1. Ca2RhAgN (P4/mmm): HSE06 bulk modulus K 78 GPa
2. tetragonal GaPSe$_4$ (P$\bar{4}$2c), S on the Se site (S$_\text{Se}$), 1 in 32: rVV10 energy of substitution -0.39 eV
3. orthorhombic CrFI$_3$Tl$_2$ (Immm): HSE06 maximum local spin moment 3.337 μB
4. orthorhombic LaNiRhSbSn (Cmme), Ge on the Sb site (Ge$_\text{Sb}$), 1 in 6: r2SCAN unit-cell edge length a 6.231 Å, unit-cell parameter b 6.236 Å, unit-cell parameter c 10.51 Å, mean distance between the dopant and its 5 nearest neighbours 2.500 Å, ΔV$_{atom}$/V$_{atom}$ -1.214 %
5. monoclinic Ge$_4$Ni$_7$Pd (Pm): vdW-DF density of states N(E) averaged over approximately E$_F$ ± 0.4 eV 0.461 states/eV per atom
6. rhombohedral AsGa$_3$InP$_3$ (R3m), (11$\bar{2}$0)-oriented surface, 5.9 Å film: r2SCAN calculated electronic band gap 0.71 eV
7. cubic AgLaZn$_2$ (Fm$\bar{3}$m): AM05 density of states N(E) averaged over approximately E$_F$ ± 0.4 eV 0.474 states/eV per atom
8. orthorhombic CuV$_5$ (Cmmm): vdW-DF-cx density of states N(E) averaged over approximately E$_F$ ± 0.2 eV 1.230 states/eV per atom